## MgHgSe2 (P21/m)
r²SCAN+SOC results
SOC-induced valence-band spin splitting: 0.00 meV
spin-splitting parameter α of the valence band: 0.00 eV Å
SOC-induced conduction-band spin splitting: 0.00 meV
spin-splitting parameter α of the conduction band: 0.00 eV Å

## titanium(IV) carbonate (P2₁/c)
r²SCAN shifted to the HSE06 gap results
index of refraction at 589 nm for light polarized perpendicular to the ab-plane: 1.80
real part of the refractive index for E ∥ b at 589 nm: 2.05
refractive index n along [100] at λ = 589 nm: 2.07

## Sc₂SeBr₂ (R-3m)
r²SCAN+rVV10 results
Sc–Se nearest-neighbor distance: 2.65 Å
Sc–Br nearest-neighbor distance: 2.78 Å

## Na2DyBiSe4 (P2/m)
r²SCAN+rVV10 results
electron m* (∥ b): 0.18 m_e
electron mass parallel to the a-axis: 0.38 m_e
effective mass of electrons along the ab-plane normal: 0.87 m_e